AlCo5 (space group P4/mmm) / PBEsol / near-Fermi-level density of states (DOS, window half-width ≈ 0.2 eV): 1.191 states/eV per atom / spin polarisation near the Fermi level: -70.10 % / highest spin magnetic moment among all atomic sites: 1.790 Bohr magnetons
InNi2PdSb (space group P3m1) / LAK / near-Fermi-level density of states (DOS, window half-width ≈ 0.2 eV): 0.511 states/eV per atom
Sc5As4Te (space group Immm) / BEEF-vdW / near-Fermi-level density of states (DOS, window half-width ≈ 0.2 eV): 0.232 states/eV per atom
Y4AsSb3 (space group Cmmm) / SCAN+rVV10 / near-Fermi-level density of states (DOS, window half-width ≈ 0.2 eV): 0.114 states/eV per atom